DFT results

r2SCAN+rVV10 predicts that a surface Al atom (bonded to 3 O, and to S of the adsorbate; 0.3 Å above the adsorbate-free surface's top heavy atom) beside intact adsorbed EtSH on bare alpha-Al2O3 (0001) (coverage 0.73 per nm²) has a shortest Al-O bond distance of 1.71 Å, a largest bond length d(Al–O) of 1.72 Å and an Al–S bond length to the adsorbate of 2.41 Å.